Neutral interstitial Ba in ordered Ba₀.₅Sr₀.₅Pt₄B (P6/mmm) (relative to the pure elements, supercell of 36 atoms) was studied in r2SCAN+D3(BJ) (remark: doubtful: it includes the strain energy of another functional's geometry), where its formation enthalpy equals 3.64 eV.

A Mn-on-Ti substitution (next to 8 Rh and 4 Ti) in AuRh₂Ti₃ (P4/mmm) (1/12 substitution) was studied in HSE03, where its density of states N(E) averaged over approximately EF ± 0.4 eV equals 0.514 states/eV per atom, its spin polarization P close to the Fermi level equals 19.56 %, its net spin magnetisation per cell equals 13.9 μB and its highest spin magnetic moment among all atomic sites equals 4.300 μB.